Simulation summary

r²SCAN+rVV10//rev-vdW-DF2 predicts that the reaction Al(dmap)Cl* → AlCl* + dmap* on Al/Cu-terminated θ-CuAl2(101) (dmap: 1-dimethylamino-2-propoxide) (remark: this method puts whole depositions too far uphill) has a reaction energy for separately adsorbed reactants and products of 0.82 eV.
HSE06 on r²SCAN geometries predicts that an In atom (bonded to 6 O; 3.95 Å from the defect) at an O vacancy with one H 2.6 Å away (charge -1; as H on metal; the missing O was bonded to 4 In; the metals nearest to the vacant site are In at 1.8 Å, In at 2.1 Å, In at 2.3 Å, In at 3.0 Å and In at 3.9 Å) in amorphous In2O3 (remark: such values missed their lab check, which had only other elements; a learned potential made the glass; it may ionize in a larger cell; metals trap two of the electrons, and in HSE06 such forms are almost never as stable as charge +1) has a C_Q(¹¹⁵In) of -146 MHz.
ωB97M-V//r²SCAN+rVV10 gives acetic acid adsorbed on bare Si(111), with adatoms and rest atoms (2×2) (coverage 0.65 per nm², intact) (remark: the same calculation in r2SCAN+rVV10 missed its lab check; at best metastable, as a reacted form is lower in r2SCAN+rVV10; a bond of the surface opens) an adsorption energy, defined as E(adsorbate/surface) − E(surface) − E(free adsorbate) of -1.05 eV.
r²SCAN+rVV10//rev-vdW-DF2 predicts that the reaction ZrCp2Cl2* + AlH3* → ZrCp2Cl* + AlH3Cl* on Al-terminated D023-ZrAl3(110) (remark: this method puts whole depositions too far uphill) has a reaction energy for separately adsorbed reactants and products of -0.14 eV.
harmonic transition-state theory on RPBE//rev-vdW-DF2 gives the reaction Ru(CH2CHCHCH2)(CO)3* + O* → Ru(CH2CHCHCH2)(CO)2* + CO2* on the Ru(0001) surface (remark: a ligand is bound by another atom than usual; the saddle is only one stage's, and another may be higher; DFT didn't follow the whole path) a log10(k_f/s⁻¹) at 200 °C, per site at unit coverages of -8.4, a log10(k_f/s⁻¹) at 300 °C, per site at unit coverages of -4.5 and a log10(k_f/s⁻¹) at 400 °C, per site at unit coverages of -1.8.
r²SCAN+rVV10 predicts that the etch step (*N)2(*NH)Si(OH) + HF(g) + NH3(g) → (*N)2(*NH)SiF + H2O(g) + NH3(g) (HF replacing OH, with NH3 as the proton's relay) on OH/NH-terminated β-Si3N4(0001) (6.0 OH/nm², 6.0 NH/nm²) (1.50 nm² surface cell) (remark: the surface is metastable, as it has a lower form) has a Si–F distance of the newly created bond at the product geometry of 1.60 Å.
r²SCAN+rVV10//rev-vdW-DF2 predicts that the surface step Ru(C6H6)* → Ru* + C6H6* on the Al-terminated (100) facet of RuAl at 9.3 Al/nm² precoverage (surface cell area 1.07 nm²) (remark: the same calculation in rev-vdW-DF2 missed its lab check on clean surfaces' barriers; only an estimate, as no saddle converged) has an activation energy (E_a) relative to the adsorbed reactant state of 1.59 eV and an activation energy of the reverse reaction from the separately adsorbed products of 0.21 eV.
RPBE//rev-vdW-DF2 gives the reaction MoH2Cp2* + O* → MoH2(cyclo[CCHCHCHCH])(Cp)* + OH* on Mo(321) precovered with 10.8 O per nm² (surface cell area 1.67 nm²) (remark: an adsorbate's ring lies on the surface, and has nearly left its metal; an adsorbed state may be short-lived; it may split as it lands; the barrier may be far too high, as the path may not begin at the reactant's lowest pose) a barrier height from the separately adsorbed reactants of 1.80 eV.
r²SCAN gives 4H-SiC (P63mc) with Cd on 2.78% of the C sites (1.3×10²¹ cm⁻³) (periodic array of neutral dopants, site beside 4 Si (hexagonal), at the undoped r2SCAN lattice, site symmetry 3m, no spin-orbit coupling) (remark: not checked against measurements; another form is close in energy, and other methods may prefer it) a doping-induced valence band edge shift (aligned at the host cores) of -0.154 eV, a spectral weight retained by the valence band edge of 83 %, an atom-projected weight of Cd at the valence band edge E_V of 0.5 %, a CBM shift upon doping, with host-core alignment of 0.114 eV, a Bloch spectral weight of the CB edge of 80 % and a CBM weight on Cd of 8.9 %.
LAK with a full core hole on r²SCAN geometries gives the O atom (of those within 4 Å) whose 1s level changes most at an O vacancy (charge +2) in amorphous In-Ga oxide (In:Ga = 1:5) (remark: such values missed their lab check; a learned potential made the glass; some sites aren't minima in HSE06; most sites include a lasting rearrangement of the glass) an O K-edge absorption centroid shift relative to the same atom without the defect, averaged over 38 sites of -0.28 eV, a shift of the intensity-weighted mean energy of the oxygen K-edge absorption from the same atom's defect-free value, minimum over 38 sites of -0.75 eV, an O K-edge absorption centroid shift relative to the same atom without the defect, maximum over 38 sites of 0.24 eV, an O K-edge XAS centroid shift std. dev. (1σ, 38 sites) of 0.24 eV, a mean change in the first moment of the O K-edge absorption spectrum of each atom on introducing the defect, over the 4 O atoms bonded to 2 Ga of -0.51 eV and a mean change in the first moment of the O K-edge absorption spectrum of each atom on introducing the defect, over the 20 O atoms bonded to 3 Ga of -0.25 eV.
PBEsol (partly with r²SCAN force constants) + T-matrix and Boltzmann transport gives Si-site Mo (Mo_Si) in 4H-SiC [P63mc] (4H stacking, cubic-like k site of Si, charge +1, 1 unpaired electron, free-carrier–phonon scattering omitted, defect density 1×10²⁰ cm⁻³, at 300 K, within the RTA) (remark: the same calculation in r2SCAN missed its lab check on dopants that give free carriers; the defect's scattering is probably a little low; leaves out scattering by the defect's spin or reorientation; rough, as its electronic state depends on the k-points; the force constants are rough; sensitive to a small gap between the defect's levels) a cut-off frequency below which phonon modes account for 50% of the lattice heat conduction of 2.3 THz and a phonon mean-free-path threshold below which 50% of heat conduction occurs of 1400 nm.
r²SCAN with HSE06 band edges predicts that Ga-site Ag (Ag_Ga) in luzonite Ga0.75Al0.25As [P-43m] (atomically ordered alloy) (remark: such peaks were too low in GaN) has a vertical emission energy for radiative electron capture by the -1 state of 0.73 eV.